DFT results

## Li3Sn (R-3m)
the RPA on formation and cohesion (on PBEsol's orbitals) results
E_coh (RPA): 2.30 eV per atom

## orthorhombic Hg2 Sr1 (Imma)
the RPA on formation and cohesion (on PBEsol's orbitals) results
E_coh (RPA): 1.25 eV per atom
formation energy in the random phase approximation: -0.54 eV per atom

## tetragonal Al1 Tc1 Ti2 (P4/mmm)
the RPA on formation and cohesion (on PBEsol's orbitals) results
E_coh (RPA): 5.21 eV per atom

## monoclinic Mg2 Ru5 Sn3 (C2/m)
the RPA on formation and cohesion (on PBEsol's orbitals) results
E_coh (RPA): 4.63 eV per atom

## tetragonal N5 Ti4 (I4/m)
the RPA on formation and cohesion (on PBEsol's orbitals) results
E_coh (RPA): 6.10 eV per atom

## BaHgSn (P63/mmc)
the RPA on formation and cohesion (on PBEsol's orbitals) results
E_coh (RPA): 2.40 eV per atom

## Y2Cu2Tl (Cmmm)
the RPA on formation and cohesion (on PBEsol's orbitals) results
E_coh (RPA): 3.71 eV per atom
formation energy in the random phase approximation: -0.39 eV per atom

## trigonal Cr1 Li1 O4 Rb1 (P31c)
the RPA on formation and cohesion (on PBEsol's orbitals) results
E_coh (RPA): 4.28 eV per atom
formation energy in the random phase approximation: -2.06 eV per atom

## tetragonal In4 Sr1 (I4/mmm)
the RPA on formation and cohesion (on PBEsol's orbitals) results
E_coh (RPA): 2.49 eV per atom

## tetragonal Ba1 Cd2 Sn2 (I4/mmm)
the RPA on formation and cohesion (on PBEsol's orbitals) results
E_coh (RPA): 2.41 eV per atom

## hexagonal Cs1 H4 Li1 N2 (P6222)
the RPA on formation and cohesion (on PBE's orbitals) results
E_coh (RPA): 3.09 eV per atom
formation energy in the random phase approximation: -0.45 eV per atom

## NaZnBi (P4/nmm)
the RPA on formation and cohesion (on PBEsol's orbitals) results
E_coh (RPA): 1.81 eV per atom
formation energy in the random phase approximation: -0.28 eV per atom

## half-Heusler MgAuSn (F-43m)
the RPA on formation and cohesion (on PBEsol's orbitals) results
E_coh (RPA): 3.01 eV per atom

## ScZrN2 (P4/mmm)
the RPA on formation and cohesion (on PBE's orbitals) results
E_coh (RPA): 6.77 eV per atom
formation energy in the random phase approximation: -1.98 eV per atom

## orthorhombic Pd3 Sb1 (Pmmn)
the RPA on formation and cohesion (on PBEsol's orbitals) results
E_coh (RPA): 3.76 eV per atom
formation energy in the random phase approximation: -0.43 eV per atom

## cubic As1 Pd2 (Fm-3m)
the RPA on formation and cohesion (on PBEsol's orbitals) results
E_coh (RPA): 3.60 eV per atom

## orthorhombic Li1 O6 Sc1 Zr2 (Pmn21)
the RPA on formation and cohesion (on PBEsol's orbitals) results
E_coh (RPA): 6.59 eV per atom

## hexagonal Rh1 Sn1 Y1 (P-62m)
the RPA on formation and cohesion (on PBEsol's orbitals) results
E_coh (RPA): 5.15 eV per atom

## clinopyroxene magnesium metagermanate
the RPA on formation and cohesion (on PBEsol's orbitals) results
E_coh (RPA): 4.83 eV per atom
formation energy in the random phase approximation: -2.38 eV per atom
experiment: MgGeO3 (phase not stated): formation enthalpy = -1208.3 kJ/mol (298 K)

## Li8SnSi (R3m)
the RPA on formation and cohesion (on r²SCAN's orbitals) results
E_coh (RPA): 2.20 eV per atom

## monoclinic Sc1 Si2 Zr1 (P21/m)
the RPA on formation and cohesion (on PBEsol's orbitals) results
E_coh (RPA): 5.45 eV per atom

## hexagonal As1 K1 Sn1 (P63mc)
the RPA on formation and cohesion (on PBEsol's orbitals) results
E_coh (RPA): 2.72 eV per atom

## rhombohedral boron subphosphide (B6P) (R-3m)
the RPA on formation and cohesion (on PBEsol's orbitals) results
E_coh (RPA): 5.52 eV per atom
formation energy in the random phase approximation: -0.33 eV per atom
experiment: formation enthalpy = -129.7 kJ/mol (298 K, from white phosphorus; uncertainty up to 25 kcal/mol; assumed Debye temperature used, vapour equilibrium)

## tetragonal Ru3 Si2 Zn1 (P4/mmm)
the RPA on formation and cohesion (on PBEsol's orbitals) results
E_coh (RPA): 5.31 eV per atom
formation energy in the random phase approximation: -0.44 eV per atom